We ran DD-PBE0 on HSE06 geometries on Hf on Al's site next to Ti on Al's site in wurtzite AlN [P63mc] (charge 0, spin 1, about C1 symmetry, nucleus: Al with 4 N at 1.87 to 1.90 Å, 5.32 Å from the atom with the most spin) (remark: the isotropic part lacks core polarization) and found that its isotropic hyperfine parameter a for ²⁷Al is 8.84 MHz and its ²⁷Al dipolar hyperfine coupling b (A_∥ = a_iso + 2b) is 0.58 MHz.